Calculated properties

| crystal | system | method | remark | result |
|---|---|---|---|---|
| bare Mo(110) | reaction MoCl5 → MoCl4* + Cl* (dissociative adsorption), 1.12 nm² cell | r2SCAN+rVV10 | not checked against measurements | product energy referenced to the separated reactants, at the energetically preferred site found -8.30 eV |
| the reaction Ru(C2H5)Cp(CO)2* + O* → Ru(cyclo[CCHCHCHCH])(C2H5)(CO)2* + OH* on Ru(10-15) | - | rev-vdW-DF2 | this method puts whole depositions too far uphill | ΔE<sub>r</sub> (each adsorbed species calculated separately) -1.17 eV |
| a-HfO<sub>2</sub> (6.7 OH/nm²) | reaction Hf(NMe2)4 → HfC8H24N4(H)* (in which the surface's O-H bond parts, with what it took from the surface in brackets; Hf(NMe2)4 = tetrakis(dimethylamido)hafnium) at a full inhibitor layer of pyrrole (bound by pyrrole + OH* → C4H4N* + H2O; 3.3 per nm²), less one molecule per cell,, A = 1.19 nm² per cell | optB88-vdW//r2SCAN+rVV10 | not checked against measurements; a product has no bond to the surface, and might desorb; one patch of a glass that a learned potential made | reaction energy with the products still adsorbed, referenced to the separated reactants -2.12 eV |
| F* + SiH<sub>4</sub>* → HF* + SiH<sub>3</sub>* on Ru/Si-terminated CsCl-type RuSi(110) | - | r2SCAN+rVV10//rev-vdW-DF2 | not checked against measurements | ΔE<sub>r</sub> (each adsorbed species calculated separately) 0.96 eV |
| Si(100)-2×1 with the dangling bond of every dimer atom saturated by one Cl | etch step (*Si)2(*SiCl)Si• + HCl(g) → (*Si)2(*SiCl)SiCl + H(g) (the dangling bond taking Cl from HCl), simulation cell of 1.18 nm² | r2SCAN+rVV10 | not checked against measurements | E(separated products) − E(separated reactants) 0.36 eV |
| the reaction CH3N(CH2)CH2CH2N(CH3)CH3* → CH3N(CH)CH2CH2N(CH3)CH3* + H* on Al/Co-terminated CoAl(110) | - | rev-vdW-DF2 | not checked against measurements | ΔE<sub>r</sub> (each adsorbed species calculated separately) -0.47 eV |
| Ta<sub>2</sub>O<sub>5</sub> (amorphous) | reaction Ta-O + H2O → Ta-OH + H-O of one molecule with one Ta-O bond, mean value for 3 representative bonds | PBE0-D3(BJ) on r2SCAN+rVV10 geometries | the same calculation in r2SCAN+rVV10 missed its lab check on reaction energies; a learned potential made the glass; the search is unsure in glasses with a metal; at some sites the attacked bond doesn't fully break | reaction energy relative to the gas-phase molecule and the pristine glass (negative = exothermic) 0.21 eV |
| Ge(100)-2×1 with the dangling bond of every dimer atom saturated by one H | etch step (*Ge)GeF3 + H2O(g) → *GeH + GeF3(OH)(g) (H2O breaking the last Ge-Ge back bond; once the site has reacted with 2 HF), simulation cell of 1.28 nm² | HSE06-D3(BJ)//r2SCAN+rVV10 with a ωB97M-V cluster correction | not checked against measurements; may include the relief of strain in an etched pit | E(separated products) − E(separated reactants) 0.56 eV; reaction energy from separated reactants to adsorbed products 0.09 eV; E<sub>des</sub> of the gaseous product 0.47 eV |
| chlorine-assisted activation H<sub>2</sub>* + Cl* → HCl* + H* on Rh(111) precovered with 7.0 Cl per nm² | in-plane cell area 1.01 nm² | optB88-vdW//rev-vdW-DF2 | not checked against measurements | ΔE<sub>r</sub> (each adsorbed species calculated separately) -0.09 eV |
| bare W(110) | reaction HfCp(NMe2)3 → C11H22HfN3* + H* (by C-H scission; HfCp(NMe2)3 = (cyclopentadienyl)tris(dimethylamido)hafnium) at a full inhibitor layer of ethanethiol (bound by EtSH → C2H5S* + ½ H2; 6.1 per nm²), 1.48 nm² cell | rev-vdW-DF2//r2SCAN+rVV10 | not checked against measurements; a product has no bond to the surface, and might desorb | reaction energy with the products still adsorbed, referenced to the separated reactants 0.74 eV |
| reaction Si(CH3)3(N(C(CH3)(NCH(CH3)2))(CH(CH3)2))* → Si(CH3)2(N(C(CH3)(NCH(CH3)2))(CH(CH3)2))* + CH3* on Cu(111) | - | r2SCAN+rVV10//rev-vdW-DF2 | not checked against measurements | ΔE<sub>r</sub> (each adsorbed species calculated separately) -0.14 eV |
| α-cristobalite SiO2(101) with 4.9 single silanols per nm² | reaction O-AlMe(OiPr)* + NH2 → O-Al(OiPr)(CH2)* + NH3 (hydrogen abstraction by a radical; following O-H* + AlMe2(OiPr) → O-AlMe(OiPr)* + CH4; the grafted Al is bonded to one O and one OH of the surface), 1.63 nm² cell | HSE06-D3(BJ)//r2SCAN+rVV10 | not checked against measurements | E(separated products) − E(separated reactants) -0.34 eV; reaction energy from isolated reactants to adsorbed products (before desorption) -1.03 eV; ΔE<sub>des</sub> (gaseous product) 0.69 eV |
| surface reaction CH<sub>3</sub>O(ads) → CH<sub>3</sub>(ads) + O(ads) on C49-TiSi<sub>2</sub>(021) with Si termination (lattice parameters a < c < b) | - | RPBE//rev-vdW-DF2 | not checked against measurements | ΔE<sub>r</sub> (each adsorbed species calculated separately) -1.06 eV |
| Zn<sub>2</sub>SiO<sub>4</sub> (amorphous) | reaction Si-O + H2O → Si-OH + H-O of one molecule with one Si-O bond, single site picked for low TS energy, d(Si–O) = 1.62 Å, attacked Si coordination 4 O, leaving O coordination 1 Si + 2 Zn, angles to the bond at that O = 95°, 142° | r2SCAN on r2SCAN+rVV10 geometries | the same calculation in r2SCAN+rVV10 missed its lab check on reaction energies; a learned potential made the glass; other bonds change too; the search is unsure in glasses with a metal; the attacked bond doesn't fully break; includes a lasting rearrangement of the glass | reaction energy relative to the gas-phase molecule and the pristine glass (negative = exothermic) -0.24 eV |
| IrH(PF<sub>3</sub>)<sub>4</sub>* → IrH(PF<sub>3</sub>)<sub>3</sub>* + PF<sub>3</sub>* on Ir(111) | - | r2SCAN+rVV10//rev-vdW-DF2 | this method puts whole depositions too far uphill | ΔE<sub>r</sub> (each adsorbed species calculated separately) -3.90 eV |
| hydrogen-passivated Si<sub>0.5</sub>Ge<sub>0.5</sub>(100)-2×1 surface with a single H bonded to every dimer atom | etch step (*Si)Si(OH)3 + H2O(g) + H2O(g) → *SiH + H2O(g) + Si(OH)4(g) (H2O breaking the last Si-Si back bond, with a second H2O as the proton's relay; once the site has reacted with 2 H2O), site: Si, initial bonds (Å): O 1.63, O 1.64, O 1.65, Si 2.36, bond broken: 2.36 Å, cell area: 1.22 nm² | HSE06-D3(BJ)//r2SCAN+rVV10 | not checked against measurements; may include the relief of strain in an etched pit; one random arrangement of the alloy | E(separated products) − E(separated reactants) -0.92 eV; reaction energy from separated reactants to adsorbed products -1.71 eV; total desorption energy of the two gaseous products 0.78 eV |
| elementary step CH<sub>2</sub>CCH* → CH<sub>2</sub>C* + CH* on θ-CuAl<sub>2</sub>(001) with Al termination | - | optB88-vdW//rev-vdW-DF2 | not checked against measurements | ΔE<sub>r</sub> (each adsorbed species calculated separately) 0.07 eV |
| porous carbon-doped oxide (SiCOH) with a methyl-to-silicon ratio of 2:3 (Si<sub>27</sub>C<sub>18</sub>O<sub>45</sub>H<sub>54</sub> supercell) | reaction Si-O + NH3 → Si-NH2 + H-O of one molecule with one Si-O bond, one representative site, d(Si–O) = 1.62 Å, ∠Si–O–Si = 141°, attacked Si bound to 3 O + 1 C, leaving O to 2 Si | r2SCAN on r2SCAN+rVV10 geometries | the same calculation in r2SCAN+rVV10 missed its lab check on reaction energies; the glass is a bond-switching model | reaction energy relative to the gas-phase molecule and the pristine glass (negative = exothermic) 0.78 eV |
| Si<sub>28</sub>B<sub>24</sub>N<sub>54</sub>C<sub>8</sub>H<sub>10</sub> model of amorphous SiBCN with 8 at.% hydrogen | reaction B-N + HF → B-F + H-N of one molecule with one B-N bond, minimum encountered when sampling such bonds | r2SCAN on r2SCAN+rVV10 geometries | the same calculation in r2SCAN+rVV10 missed its lab check on reaction energies; the glass is a bond-switching model; this glass's gap and easiest reactions may be those of defects; the attacked bond doesn't fully break | reaction energy relative to the gas-phase molecule and the pristine glass (negative = exothermic) -2.56 eV |
| surface step CH3N(C)CH2CNCH* + O* → CH3N(C)CH2CNC* + OH* on the (111) face of nickel | - | RPBE//rev-vdW-DF2 | not checked against measurements | ΔE<sub>r</sub> (each adsorbed species calculated separately) 0.03 eV |
| elementary step SiBr<sub>4</sub>* + * → SiBr<sub>3</sub>* + Br* on NbSi<sub>2</sub>(10-12) with Si termination | - | rev-vdW-DF2 | not checked against measurements | ΔE<sub>r</sub> (each adsorbed species calculated separately) -1.55 eV |
| elementary step SiBr<sub>2</sub>Cl* + * → SiBr<sub>2</sub>* + Cl* on Mo<sub>3</sub>Si(110) with Si termination | - | optB88-vdW//rev-vdW-DF2 | not checked against measurements | ΔE<sub>r</sub> (each adsorbed species calculated separately) 0.20 eV |
| non-crystalline Si<sub>3</sub>N<sub>4</sub> with surface concentrations [NH<sub>2</sub>] = 4.3 nm⁻² and [NH] = 4.3 nm⁻² | etch step (*N)Si(OH)3 + H2O(g) → *NH + Si(OH)4(g) (H2O breaking the last Si-N back bond; once the site has reacted with 2 H2O), Si site, reactant r(Si-O) = 1.62, 1.64, 1.64 Å and r(Si-N) = 1.75 Å, rupture of the 1.75 Å bond, A<sub>cell</sub> = 1.16 nm² | HSE06-D3(BJ)//r2SCAN+rVV10 | not checked against measurements; its edge-sharing tetrahedra may be unusually reactive; one patch of a glass that a learned potential made; one site of one small amorphous model; the surface is metastable, as it has a lower form | E(separated products) − E(separated reactants) 0.15 eV; reaction energy from separated reactants to adsorbed products -1.05 eV; E<sub>des</sub> of the gaseous product 1.20 eV |
| the reaction W(CH3)* → W* + CH3* on Si-terminated tetragonal WSi2(112) | - | rev-vdW-DF2 | this method puts whole depositions too far uphill | ΔE<sub>r</sub> (each adsorbed species calculated separately) 0.03 eV |